DFT results

BaMgSnSe4 (I-4) / r²SCAN+rVV10 / conduction-band density of states effective mass 0.55 m_e / smallest principal value of the conduction-band effective mass tensor 0.50 m_e / largest principal value of the conduction-band effective mass tensor 0.63 m_e / energy of the next band above the CBM at the same k-point, relative to the CBM 1.99 eV / hole DOS mass 1.08 m_e / smallest principal effective mass of holes 0.87 m_e
Cs2HfF6 (Fm-3m), temperature: 300 / Boltzmann equation in PET-MAD, on a structure that the potential relaxed and DFT didn't / mean ratio of phonon linewidth to phonon frequency at room temperature from the Boltzmann equation with MLIP force constants 45.5 %
SrCaIBr3 (P21) / hybrid DFT (HSE06) / calculated Eg 5.0 eV
HgMgPb (P4mm, no. 99) / r²SCAN, from the optical spectrum / intraband plasma frequency 6.51 eV
AlGeK (P-6m2, no. 187), temperature: 300, grain: 50 / DFT (r2SCAN) / r2SCAN-BTE phonon thermal conductivity at room temperature, maximised over all directions 7.55 W/m-K / lattice contribution to the thermal conductivity at room temperature (directional average, single isotope per element, r2SCAN + BTE) 5.83 W/m-K / relative weight of four-phonon processes in the scattering of heat-conducting phonons at room temperature (r2SCAN Boltzmann transport) 18 % / κ-weighted median phonon MFP (r2SCAN, BTE, 300 K) 24.2 nm / κL/κL,bulk for a grain size of 50 nm (r2SCAN, 300 K) 57 %
Y3Os2Ge3 (Cmcm) / DFT (r2SCAN) / calculated Eg 0.0 eV
Nb2CSe2 (P-3m1) / r²SCAN+D4 / cell volume per atom 18 Å³/atom
Nb6O26Si4Sr3 (Cm, no. 8) / DFT (r2SCAN) / net spin moment 0.0 Bohr magnetons per atom
thallium fluoride (TlF) (Pbcm, no. 57) / hybrid DFT (HSE06) / E_form -1.7 eV/atom [experiment: formation enthalpy = -324.7 kJ/mol (298 K)]
YAgSb2 (P4/nmm) / r²SCAN+rVV10 / net spin moment 0.0 Bohr magnetons per atom
BiCs3O4 (Pmn21, no. 31) / a learned potential, harmonic, on a structure that the potential relaxed and DFT didn't / wavenumber of the lowest-lying q = 0 optical phonon computed with an ML potential (negative for an unstable mode) -18 1/cm / ω_max(Γ) (MLIP, no LO-TO splitting) 646 1/cm / lowest phonon frequency at cell-doubling wavevectors from a machine-learning potential (negative if imaginary) -27 1/cm / frequency of the most unstable phonon mode with a machine-learned interatomic potential (negative, or 0 if all modes are stable) -27 1/cm / MLIP maximum phonon frequency 657 1/cm
barium thioaluminate (BaAl2S4) (I422, no. 97) / r²SCAN+rVV10 / cell volume per atom 25 Å³/atom